Computed values

With HSE06 on r2SCAN geometries, we obtain for an O atom (bonded to 2 In and 2 Zn; 3.20 Å from the defect) at an O vacancy holding one H (charge +1; as H on metal; the missing O was bonded to 4 In; nearest metals In at 2.1 Å, In at 2.1 Å, In at 2.4 Å, In at 2.5 Å and In at 3.6 Å) in amorphous In-Zn oxide (In:Zn = 1:1) (remark: such values missed their lab check; a learned potential made the glass) a ¹⁷O C_Q of -1.97 MHz.

With r2SCAN molecular dynamics, we obtain for a lattice Si atom given an initial recoil energy in Si [Fd-3m, No. 227] (primary knock-on atom with 4 bonds to Si, given 35.7 eV of kinetic energy along [-1 -0.52 -0.09], 43° from head-on with a bonded neighbor, aimed 1.2 Å wide of the Si atom 3.7 Å ahead, one 144-atom simulation at 0 K) an elapsed time t at peak PE of 71.7 fs, a recoil atom displacement at peak potential energy of 3.38 Å and a minimum Si–Si pair separation r_min attained in the simulation box of 1.51 Å.

Calculations on Au adatom on a free-standing 1T-TiS2 monolayer containing a single top-layer S vacancy with HSE06+rVV10 on r2SCAN+rVV10 geometries (remark: the same calculation in r2SCAN+rVV10 missed its lab check) yield a maximum binding energy over all sites, relative to the free atom (positive = bound) of 3.00 eV, a relative energy of the permeation transition state (reference: isolated atom) of -0.57 eV, a relative energy of the deepest site (zero: adatom on pristine sheet) of -1.52 eV and a relative energy of the pass-through transition state (zero: adatom on pristine sheet) of 0.92 eV.

With ωB97M-V/SMD//B3LYP-D4, we obtain for the third intermediate in the aqueous cleavage of the Si-N bond of SiF3-N(SiH3)2 (a cluster model of silicon nitride) by HCl (3 further explicit waters, etchant at 1 mol/L, its parts already together, associative path; at this point: adduct) a bond order (Wiberg) of the Si–N linkage to the departing fragment of 0.42, a central Si atomic charge (IAO) of 2.01 e, an IAO-derived partial atomic charge on the N being displaced of -1.10 e and a WBI of the newly formed Si–O bond of 0.72.

Calculations on an interstitial hydrogen atom (H_i) in AlAs (q = -1) with r2SCAN yield a H–As distance (2nd to 5th nearest As atoms) of 2.91 Å, a radial force constant k_r between H and each of the 2nd to 5th closest neighbouring As atoms of 1.1 eV/Å², a H–As distance (6th nearest As atom) of 3.13 Å and a bond-stretching force constant k between H and its 6th closest As atom of 0.4 eV/Å².

Calculations on a free-standing (11-20) film of 10 cation layers cut from wurtzite (P63mc) ZnO (with 2 H2O taken up on each face per 29 Å² cell) with PBEsol on r2SCAN+rVV10 geometries (remark: not checked against measurements) yield a total energy referenced to the bulk P63mc wurtzite crystal and isolated H2O molecules (T = 0 K) of -61.3 meV per cation.

With LAK ΔSCF on r2SCAN geometries, we obtain for an O atom (neighbours In at 2.13 Å (which has 5 O), Zn at 2.14 Å (5 O), In at 2.19 Å (6 O), In at 2.41 Å (6 O); 3.87 Å from the defect) at interstitial H (charge -1; as H on metal; nearest metals In at 2.0 Å, In at 2.1 Å, In at 2.3 Å, Zn at 2.8 Å and Ga at 3.4 Å) in amorphous oxide with a metal composition of In:Ga:Zn = 5:1:3 (remark: not checked against measurements; a learned potential made the glass; usually not the lowest form at this charge; without the cell's charged background, about 0.2 eV higher per unit of positive charge) a core-electron binding energy shift ΔCEBE of O 1s from the O mean in the defect-free film of -0.62 eV.

With r2SCAN, we obtain for a substitutional oxygen impurity at the silicon site (OSi) in OsSi [Pm-3m, No. 221] a relaxation volume V_rel calculated with a supercell of 216 lattice sites of -0.9 Å^3, a minimum interatomic distance between the defect atom and Os of 2.02 Å, a distance of the O defect atom from the centre of its site of 0.54 Å and a Bader charge of the O defect atom of -0.90 e.

Calculations on an N atom (bonded to 1 B at 1.53 Å and 2 Si at 1.70 to 1.72 Å; bonded to the added B; 2.1 Å into the amorphous Si4O5N2 from the interface) at a Si dangling bond (backed by two N and one O) with B in place of the Si (charge 0; 1.6 Å into the amorphous Si4O5N2 from the interface) in a stack of Si4O5N2 on Si(001) with HSE06 ΔSCF (remark: atoms' shifts narrowly missed their lab check; one small model of the interface) yield a N 1s core-electron binding energy shift (ΔCEBE), zeroed at the interior average of the amorphous Si4O5N2 film without the defect of -0.17 eV.

Calculations on the gas-phase reaction ScCp2(SMe) → ScCp2 + SMe with a collision-limit estimate on CCSD(T)//PBE0-D3(BJ) (remark: not checked against measurements) yield a common logarithm of an upper bound on the high-pressure-limit rate constant in s⁻¹ at 200 °C of -20.3, a common logarithm of an upper bound on the high-pressure-limit rate constant in s⁻¹ at 300 °C of -13.5 and a common logarithm of an upper bound on the high-pressure-limit rate constant in s⁻¹ at 400 °C of -8.6.

Calculations on oxygen vacancy in amorphous In–Zn–O (In:Zn = 1:2) (site average) with DD-PBE0 (remark: a learned potential made the glass; not checked against measurements; leaves out sites that trap nothing, so probably too deep for the whole film; some of its traps are shallow in r2SCAN, and may ionise in a larger cell) yield a trap depth E_c − E_t (+2/0) of 0.05 eV, an energy separation E_C − E_T for the +2/0 transition, each charge state having made any downhill hop of -0.20 eV and a +2/0 charge transition level below the conduction-band edge, without any site change between charge states of 0.20 eV.

With scalar-relativistic Hartree-Fock, we obtain for the O–Rh pair (neutral atoms, isolated) (zero of energy at infinitely separated atoms, lowest electronic state obtained) (remark: not checked against measurements) an interatomic potential energy U(r) at r = 0.45 Å of 980.7 eV, an interatomic potential energy U(r) at r = 0.5 Å of 725.6 eV, an interatomic potential energy U(r) at r = 0.6 Å of 391.8 eV, an interatomic potential energy U(r) at r = 0.7 Å of 212.4 eV, an interatomic potential energy U(r) at r = 0.8 Å of 118.6 eV and an interatomic potential energy U(r) at r = 0.9 Å of 68.41 eV.

Calculations on the CHCHCHCHCCC* + O* → CCHCHCHCCC* + OH* step on the (110) surface of Mo with RPBE//rev-vdW-DF2 yield an activation barrier from reactants adsorbed at infinite separation of 1.41 eV.

Calculations on an O atom (bonded to 1 Ga and 2 Zn at 1.83 to 1.91 Å) in amorphous oxide with a metal composition of In:Ga:Zn = 2:2:1 (sample 6, generated by quenching, no defect introduced) with r2SCAN with semicore states (remark: such values missed their lab check; a learned potential made the glass) yield a ¹⁷O C_Q of 5.05 MHz.

With ωB97M-V//ωB97X-D3(BJ), we obtain for the gas-phase dissociation WO2(NMe2)⁺ → WO2⁺ + NMe2 (remark: not checked against measurements) a D(0 K) of 4.89 eV.

Calculations on SiH2N(CH3)2 surface species on a NbSi2(10-12) slab with silicon termination with RPBE//rev-vdW-DF2 (remark: the same calculation in rev-vdW-DF2 missed its lab check) yield a ΔE_f [CH4(g)/NH3(g)/SiH4(g)/H2(g) reference] of 1.41 eV.

With r2SCAN, we obtain for an O atom (bonded to 2 In and 1 Zn; 2.86 Å from the defect) at an O vacancy holding two H (charge 0; as two H on metals; the missing O was bonded to 3 In; nearest metals In at 2.0 Å, In at 2.3 Å, In at 2.8 Å, Zn at 3.5 Å and Zn at 3.6 Å) in amorphous In-Zn oxide (In:Zn = 1:5) (remark: not checked against measurements; a learned potential made the glass; with the core hole its sign may differ) an initial-state O 1s core-level shift (CLS) from the mean O binding energy in the defect-free film of -0.25 eV and an initial-state O 1s core-level binding energy shift relative to the same atom in the defect-free structure of 0.07 eV.

Calculations on gaseous RhBr(CO)3⁻ (doublet, anion of: bromotricarbonylrhodium) with ωB97X-D3(BJ) yield a max. bond angle C-Rh-C of 144 °.

With r2SCAN+rVV10, we obtain for the reaction [C5H7O2]* + MoOF4 → F* + [C5H7O2]MoOF3* at a full inhibitor layer of acetylacetone (enol) (bound by Hacac → C5H7O2* + ½ H2; 2.7 per nm²) on pristine W(110) (in-plane cell area 1.48 nm²) (remark: not checked against measurements; an unconfirmed saddle; the adsorbed precursor is ionized, so this holds only at about one per cell) a surface reaction barrier starting from the adsorbed state of 0.61 eV.

With LAK on r2SCAN geometries, we obtain for a Ga atom (bonded to 4 O; to 5 O without the defect; 2.58 Å from the defect) at interstitial H (charge +1; as a hydroxyl; nearest metals Ga at 2.3 Å, Ga at 2.6 Å, In at 2.7 Å, Ga at 2.9 Å and Ga at 3.1 Å) in low-density a-InGaZnO4 model with ρ = 4.75 g·cm⁻³ (remark: such values missed their lab check; a learned potential made the glass; includes a lasting rearrangement of the glass) a NQCC C_Q for Ga-71 of -34.6 MHz.

Calculations on the Ne–Sr pair (neutral atoms, isolated) (zero of energy at infinitely separated atoms, lowest electronic state obtained) with scalar-relativistic MP2 (remark: not checked against measurements) yield an interatomic potential energy U(r) at r = 0.2 Å of 7321.8 eV, an interatomic potential energy U(r) at r = 0.25 Å of 4612.2 eV, an interatomic potential energy U(r) at r = 0.3 Å of 3024.4 eV, an interatomic potential energy U(r) at r = 0.35 Å of 2060.8 eV, an interatomic potential energy U(r) at r = 0.4 Å of 1458.0 eV and an interatomic potential energy U(r) at r = 0.45 Å of 1067.9 eV.

Calculations on the dissociation step Mo(NH3)Br2(ad) → MoBr2(ad) + NH3(ad) on β-Mo2N(001) with mixed Mo/N termination with RPBE//rev-vdW-DF2 yield an activation energy (E_a) relative to the adsorbed reactant state of 0.96 eV.

Calculations on the gas-phase reaction ZnF2 + H2O → ZnF(OH) + HF with transition-state theory on ωB97M(2)//PBE0-D3(BJ) (remark: not checked against measurements; the saddle lies below the separated products; the reactants first form a complex; the barrier from the reactants' complex may be much higher) yield a common logarithm of the pseudo-unimolecular rate constant in s⁻¹ at 200 °C with the co-reactant at 100 Pa of 4.8, a common logarithm of the pseudo-unimolecular rate constant in s⁻¹ at 300 °C with the co-reactant at 100 Pa of 4.6 and a common logarithm of the pseudo-unimolecular rate constant in s⁻¹ at 400 °C with the co-reactant at 100 Pa of 4.5.

Calculations on the He–Mo pair (neutral atoms, isolated) (head-on approach along the lowest potential curve found, at the stated c.m. energy) with scalar-relativistic LDA (remark: not checked against measurements) yield a classical turning point at 1 eV of 1.732 Å, a classical turning point at 3 eV of 1.433 Å, a classical turning point at 10 eV of 1.138 Å, a classical turning point at 30 eV of 0.891 Å, a classical turning point at 100 eV of 0.635 Å and a classical turning point at 300 eV of 0.4422 Å.

Calculations on the aqueous reaction CH3COOH + Zn(OH)(OZn(OH)(H2O)2)(H2O)2 → Zn(OH)(OC(O)(CH3))(H2O)2 + Zn(OH)2(H2O)2 (pure water as a continuum only, non-dissociated solutes at 1 mol/L) with ωB97M-V/SMD//B3LYP-D4 (remark: checked against only a few measurements) yield a reaction Gibbs energy Δ_rG at 25 °C of 11.5 kJ mol⁻¹ and a ΔE_rxn (electronic) of 31.4 kJ mol⁻¹.

Calculations on a C atom (bonded to O and 2 Co; one of 8 alike) of gaseous dicobalt octacarbonyl (Co2(CO)8) (isolated-molecule calculation) with r2SCAN+rVV10 yield a r(C-O) of 1.16 Å, a shortest C–Co bond of 1.93 Å and a distance from C to its farthest bonded Co neighbor of 1.94 Å.

Calculations on gaseous MoCp(CO)3 with ωB97X-D3(BJ) yield a net dipole moment of 3.56 D.

With ωB97X-D3(BJ), we obtain for gaseous GeCl3(OCH2CF3)⁻ (doublet, anion of: trichloro(2,2,2-trifluoroethoxy)germane) a shortest center-to-ligand Ge-Cl distance of 2.234 Å, a maximum Ge–Cl distance (central atom to ligand) of 2.376 Å, a R_Ge–O of 1.810 Å, a smallest Cl–Ge–Cl bond angle of 101 °, a max. bond angle Cl-Ge-Cl of 151 ° and a smallest Cl–Ge–O valence angle of 94 °.

Calculations on an F atom (bonded to 3 Co of the surface; one of 3 alike) of reacted ClF3 (split into Cl (on Co) and 3 × F (on Co)) on bare Co(0001) surface (at a coverage of 1.19/nm²) with PBEsol ΔSCF on r2SCAN+rVV10 geometries (remark: not checked against measurements; other products may be lower) yield a ΔE_B(F 1s) vs. the mean for inequivalent Cl-bound F in ClF3(g) after adding the work function Φ of the adsorbate-free surface of -4.23 eV.

With ωB97X-D3(BJ), we obtain for gaseous POI2 (name: diiodooxophosphorus) a R_P–O of 1.470 Å, a phosphorus–iodine distance (centre to ligand) of 2.417 Å, an angle I-P-I of 106 ° and an I–P–O valence angle of 114 °.

Calculations on a 3-atom gold cluster supported on bare β-Si3N4(0001) (no reaction with the surface) with PBEsol (remark: the same calculation in r2SCAN+rVV10 missed its lab check; the surface is metastable, as it has a lower form; the flat form isn't level) yield an energy of the heaped or upright form less the flat-lying form of 0.80 eV.

Calculations on C at the Mo(110)/β-Si3N4(0001) coincidence interface (1 solute per 1.05 nm², 15:2 surface unit cell match, twist angle 19.5°, Si3N4 strain 3.6% and 1.5%) with r2SCAN (remark: not checked against measurements; an idealized interface, with no sites tried inside the Si3N4; the fracture surfaces are metastable) yield a surface segregation energy of an interstitial solute from bulk Mo onto the Mo fracture surface (< 0 when bound) of -1.59 eV.